Simulation summary

## Zr3CBi (Cmcm)
r2SCAN+rVV10 results
volume: 19 Å³/atom

## LiCa7Si8Te8O48 (P1)
r2SCANh results
largest atomic moment: 0.72 μB
magnetisation: 0.01 T

## SrAg2GeS4 (I222)
r2SCAN+rVV10 results
density: 4.73 g/cm³
energy above competing phases: -23 meV/atom
cohesive energy: 3.97 eV/atom
expt.: SrAg2GeS4 (tetragonal, I-42m): density = 4.688 g/cm³ (calculated from X-ray cell)

## Lu5Ga3 (P6_3/mcm), (10-10) slab
r2SCAN results
surface energy: 1.3 J/m2

## LaCo4B (P6/mmm), (11-22) slab
r2SCAN results
surface energy: 1.7 J/m2

## Zn2Sn2SbP3 (C2), (31-1) slab
r2SCAN+rVV10 results
remark: may be polar
surface energy: 0.9 J/m2

## MgMnF5 (C2/c), (001) surface
r2SCAN+rVV10 results
remark: the crystal distorts in a learned potential
semilocal ionisation energy: 7.37 eV
semilocal electron affinity: 6.63 eV

## TaWB (Cmcm), (151) surface
r2SCAN results
surface energy: 3.7 J/m2